r2SCAN meta-GGA gives barium chlorate in Fdd2, #43 a shear modulus of elasticity of 13 GPa and a Young's modulus of 35 GPa. r2SCAN+U predicts that CuZnW2O8 in P1 has a shear modulus of elasticity of 53 GPa and a Young's modulus of 140 GPa. r2SCAN meta-GGA gives the LiAu7Al2(116) surface in I4/mmm, #139 a surface energy σ of 0.9 J/m^2. r2SCAN meta-GGA predicts that KBiO2 in C2/c, #15 has a calculated density of 6.09 g/cm³, an energy relative to competing phases of -42 meV/atom and a crystal binding energy relative to isolated atoms of 3.68 eV atom⁻¹. r2SCAN meta-GGA predicts that V8Ga in R-3, #148 has a volume of 14 Å³/atom. r2SCAN+rVV10 predicts that the (101) surface of chalcopyrite ZnSiAs2 in I-42d has a surface energy σ of 1.0 J/m^2. the RPA on formation and cohesion (on r2SCAN's orbitals) predicts that Hf2ZrN4 in Cmcm, #63 has a RPA cohesive energy of 7.11 eV atom⁻¹. r2SCAN+rVV10 predicts that Na2ZrTeO6 in P21/c, #14 has a ΔHf of -2.3 eV atom⁻¹. the RPA on the bulk modulus (on r2SCAN's orbitals) gives Mg2GeSiP4 in I-4, #82 a B_RPA of 77.4 GPa. r2SCAN+rVV10 gives 2H-moly disulfide a computed Eg of 1.0 eV. r2SCAN meta-GGA gives the beta-Ti3Au(111) surface in Pm-3n, #223 a surface energy σ of 2.2 J/m^2. r2SCAN meta-GGA predicts that La2TiN3 in Immm, #71 has a volume of 16 Å³/atom.